Al2AuBa [Cmcm] by r2SCAN meta-GGA → Ba 5d PDOS at EF (states/eV/Ba atom) 0.56, Au 5d PDOS at EF (states/eV/Au atom) 0.079, Al 3p PDOS at EF (states/eV/Al atom) 0.39
Mo8Nb [I4/mmm] by r2SCAN meta-GGA → Nb 4d PDOS at EF (states/eV/Nb atom) 0.33, Mo 4d PDOS at EF (states/eV/Mo atom) 0.39
Rh3Sb2Te2 [P21/c] by r2SCAN meta-GGA → Rh 4d PDOS at EF (states/eV/Rh atom) 0.44, Sb 5s PDOS at EF (states/eV/Sb atom) 0.059, Sb 5p PDOS at EF (states/eV/Sb atom) 0.33, Te 5s PDOS at EF (states/eV/Te atom) 0.035, Te 5p PDOS at EF (states/eV/Te atom) 0.27
HfTiCSe [P-6m2] by r2SCAN meta-GGA → Hf 5d PDOS at EF (states/eV/Hf atom) 0.27, Ti 3d PDOS at EF (states/eV/Ti atom) 0.56, C 2p PDOS at EF (states/eV/C atom) 0.027, Se 4p PDOS at EF (states/eV/Se atom) 0.028